near-interface Si dangling-bond defect backed by one N and two C at nitrided SiO₂ on 4H-SiC(112̄0), 0.6 Å into the 4H-SiC from interface 1, total charge 0, reaction: Si-F + H2O → Si-OH + HF | RPBE (remark: one path at one site in one model; an end point may not be fully relaxed; not checked against measurements) | energy of the activated complex (ref. charge-neutral passivated site alone and free H₂O) 2.28 eV | final-state energy EFS measured from the neutral passivated site and gas-phase H₂O at infinite separation 1.92 eV